First-principles data

Q: What does r2SCAN give for Al3 Au4 La2 Zn1 (P-4m2, #115)?
A: The σ_abs/V for a small spherical nanoparticle in water at λ = 400–700 nm is 26 μm²/μm³ and the σ_abs/V for a small spherical nanoparticle in water at λ = 700–1350 nm is 5.4 μm²/μm³.

Q: What does r2SCAN give for Fr1 Pb1 Tl1 (Cm, #8)?
A: The plasma frequency is 2.85 eV, the root-mean-square Fermi velocity is 6.05 ×10⁵ m/s, the ρ0 × λ is 38.4 ×10⁻¹⁶ Ω m², the minimum plasma frequency is 0.36 eV, the highest plasma frequency ωp in any direction is 4.82 eV and the resistivity × MFP along the best axis is 13.6 ×10⁻¹⁶ Ω m².

Q: What does r²SCAN+rVV10 give for C8H24Cl6N2Re (Fm-3m)?
A: The mean Bader atomic volume of nitrogen is 7.3 Å^3, the mean Bader atomic volume of hydrogen is 6.3 Å^3, the mean Bader atomic volume of rhenium is 13.4 Å^3, the mean Bader atomic volume of carbon is 9.6 Å^3 and the mean Bader atomic volume of chlorine is 31.9 Å^3.

Task: estimate the r²SCAN+U result for Ca1 Fe1 O7 P2 (P2_1/c, #14).
Answer: E_above_hull 20 meV per atom and ρ 3.43 g cm⁻³

Task: estimate the r²SCAN+U shifted to the HSE06 gap result for FrMn(HSO4)(SO4)·2H2O (P1, #1).
Answer: direct absorption onset at α = 1 μm⁻¹ 7.45 eV, calculated excess of the optical onset over the energy gap 1.94 eV, direct absorption onset at α = 10 μm⁻¹ 7.92 eV, direct absorption coefficient at 589 nm 0.00 per μm and ideal solar conversion efficiency of a 0.5 micron thick PV cell without phonon-assisted absorption 0.0 %

Task: estimate the HSE06 result for C10H10N2 (Fdd2, #43).
Answer: calculated smallest direct band-gap energy Eg,dir 3.98 eV and calculated energy gap including spin-orbit interaction 3.99 eV

Q: What does r2SCAN give for Bi1 Ca1 Mg1 O4 (Imma, #74)?
A: The bismuth 6s occupation number per atom is 1.4, the centroid of the occupied Bi 6s PDOS (EF = 0) is -9.41 eV, the bismuth 6p occupation number per atom is 1.2, the centroid of the occupied Bi 6p PDOS (EF = 0) is -5.26 eV, the oxygen 2p occupation number per atom is 5.2 and the centroid of the occupied O 2p PDOS (EF = 0) is -3.50 eV.

Q: What does r2SCAN give for Al3 Zr4 (P6/mmm, #191)?
A: The G is 86.5 GPa, the elastic modulus (E) is 207 GPa, the negative ratio of transverse to axial strain is 0.19, the ρ is 5.36 g cm⁻³, the bulk modulus (K) is 112 GPa and the A^U is 0.05.
As measured, it has a density of 5.3 g/cm³ (given as specific gravity).

Q: What does r2SCAN give for HfCoNiZn (F-43m)?
A: The ε′(633 nm) is 1.8 and the imaginary permittivity ε″ at 633 nm is 21.

Q: What does r²SCAN+U give for Bi2 Fe1 O6 Zn1 (P4mm, #99)?
A: The cell volume per atom is 13 Å³/atom.

Task: estimate the r²SCAN+rVV10 result for Br1 In1 O1 (Pmmn, #59).
Answer: bromine 4p occupation number per atom 5.3 and centroid of the occupied Br 4p PDOS (E_VBM = 0) -1.24 eV

Q: What does r2SCAN give for Ga1 In3 Ir1 Sr1 (Pmma, #51)?
A: The mean net atomic charge of Sr from Bader analysis is 1.34 e, the mean net atomic charge of Ir from Bader analysis is -1.47 e, the mean net atomic charge of In from Bader analysis is -0.05 e and the mean net atomic charge of Ga from Bader analysis is 0.28 e.

Task: estimate the r2SCAN result for Al1 Au2 Mg6 (Immm, #71).
Answer: unscreened Drude ħω_p 4.21 eV, lowest bare plasma energy over all polarisations 3.42 eV, lowest-energy plasmon 10.27 eV, −ε1/ε2 at 633 nm 1.5, solar absorptance αs (opaque) 18 % and daylight transmittance of a 10 nm film 22 %

Task: estimate the r2SCAN result for Eu1 Ni2 Si2 (I4/mmm, #139).
Answer: G 64.1 GPa, elastic modulus (E) 162 GPa, negative ratio of transverse to axial strain 0.26, ρ 6.95 g cm⁻³, bulk modulus (K) 113 GPa and A^U 0.33

Q: What does r2SCAN give for Ba1 Cr2 Cu1 O8 (P-1, #2)?
A: The formation enthalpy is -2.0 eV/atom.

Task: estimate the r2SCAN result for HfCoCuAl (F-43m).
Answer: net spin moment 0.0 μ_B/atom

Q: What does r2SCAN give for In2 Pd3 Pt1 Y2 (P3m1, #156)?
A: The interband ε2 at 0.5 eV is 89, the interband ε2 at 0.75 eV is 39, the interband ε2 at 1 eV is 23, the interband ε2 at 1.25 eV is 16, the interband ε2 at 1.5 eV is 11 and the interband ε2 at 2 eV is 7.5.

Q: What does r²SCAN+rVV10 give for ordered Mg0.5Hg0.5Se (Pna2_1, #33)?
A: The mean net atomic charge of Mg from Bader analysis is 1.65 e, the mean net atomic charge of Hg from Bader analysis is 0.45 e and the mean net atomic charge of Se from Bader analysis is -1.05 e.

Q: What does r2SCAN give for Al2 Rh3 Ta1 (P4/mmm, #123)?
A: The Al quadrupolar coupling magnitude is 0.447 MHz and the highest Al NQR frequency is 0.134 MHz.

Task: estimate the r2SCAN result for Mg3 Sr1 Zn2 (P6/mmm, #191).
Answer: interband ε2 at 0.5 eV 89, interband ε2 at 0.75 eV 47, interband ε2 at 1 eV 44, interband ε2 at 1.25 eV 33, interband ε2 at 1.5 eV 23 and interband ε2 at 2 eV 10

Q: What does r2SCAN give for ordered W0.5Mo0.5Ge2 (P4/mmm, #123)?
A: The interband ε2 at 0.5 eV is 3.5, the interband ε2 at 0.75 eV is 3.1, the interband ε2 at 1 eV is 3.6, the interband ε2 at 1.25 eV is 6.9, the interband ε2 at 1.5 eV is 7.7 and the interband ε2 at 2 eV is 32.

Q: What does r2SCAN give for Cu1 Ga1 Ru2 Sc4 (R-3m, #166)?
A: The Fermi-level density of states is 0.51 per eV per atom.

Q: What does r2SCAN give for Bi1 Mg1 Pt5 (P4/mmm, #123)?
A: The interband ε2 at 0.5 eV is 34, the interband ε2 at 0.75 eV is 51, the interband ε2 at 1 eV is 71, the interband ε2 at 1.25 eV is 52, the interband ε2 at 1.5 eV is 43 and the interband ε2 at 2 eV is 31.

Task: estimate the r2SCAN result for La2Cu (I4/mmm).
Answer: Js 0.16 T and spin polarization at the Fermi level -8 %